Calculated properties

NaBaGe (space group Cmcm), (010) surface / DFT-r2SCAN / surface energy σ: 0.22 J m⁻²
ordered Ge0.875Si0.125 (space group P-43m), (111) surface / DFT-r2SCAN (remark: may be polar) / surface energy σ: 1.33 J m⁻²
Ag3In2 (space group P-3m1), (01-11) surface / DFT-r2SCAN / surface energy σ: 0.34 J m⁻²
HfZr2C2 (space group Fddd), (001) surface / DFT-r2SCAN / surface energy σ: 2.40 J m⁻²
MgCd2Se2S (space group Cmc2_1), (310) surface / DFT-r2SCAN / surface energy σ: 0.41 J m⁻²
Y3MoO6 (space group R-3), (11-23) surface / DFT-r2SCAN / surface energy σ: 1.36 J m⁻²
Ba3Si6O12N2 (space group P-3), (0001) surface / DFT-r2SCAN (remark: may be polar) / surface energy σ: 1.34 J m⁻²
PrRhAl (space group Pnma), (100) surface / DFT-r2SCAN / surface energy σ: 1.31 J m⁻²
Y3ThAs4 (space group Cmmm), (010) surface / r2SCAN+rVV10 / surface energy σ: 0.95 J m⁻²
MgCuZn (space group Imma), (112) surface / DFT-r2SCAN / surface energy σ: 1.40 J m⁻²
wurtzite silicon carbide, (11-20) surface / DFT-r2SCAN / surface energy σ: 2.86 J m⁻²; vs experimental value: SiC (hexagonal, P63mc): mean surface energy 3 J/m²
SO3 (space group P21/c), (102) surface / r2SCAN+rVV10 / surface energy σ: 0.13 J m⁻²